In experiments on unstrained SrCu2O2 (tetragonal, I41/amd), the band gap is 3.3 eV (direct). According to PBE+D4, SrCu2O2 in I4_1/amd, #141 ((110) plane strained biaxially by -1%) has a calculated smallest direct gap of 1.696 eV. At the r²SCAN+rVV10 level, AuO2 in Fmmm shows a longest distance from O to its first shell of neighbours of 1.958 Å. At the GGA-PBE level, Cu3In2AlO6 in P-3m1, #164 ((10-10) plane strained biaxially by +1%) shows a calculated band gap of 0.22 eV. At the GGA-PBE level, Zr4Co7Ge6 in Im-3m, #229 (uniaxial strain ε = +0.5% along [110]) shows a volume of 14.4 Å³/atom.